Computed values

Formula, Symmetry, Case, Method, Result
AgZnInSe3, C2221, -, DD-r2SCANH with spin-orbit coupling, calculated bandgap 1.33 eV
ScAlN2, Pna21, -, HSE, formation energy -1.61 eV atom⁻¹
MgSiAsP, I212121, -, r²SCAN, r2SCAN electronic dielectric constant 8.20
trilithium arsenide, P63/mmc, -, GGA-PBEsol, magnetic moment per atom 0.00 μ_B/atom
(3 3 1)-oriented PaB12 surface, Fm-3m, -, r2SCAN+rVV10, surface energy γ 3.57 J/m²
(-1 1 1)-oriented AlVO3 surface, R-3, -, r2SCAN+U+rVV10, surface energy γ 1.76 J/m²
h-yttrium indate, -, -, HSE, smallest HSE06 direct gap between the first and second conduction bands near the band edge (up to 5 eV) 0.90 eV
(1 0 1)-oriented YNi2Si surface, Pnma, nonmagnetic calculation, GGA-PBEsol, surface energy γ 1.61 J/m²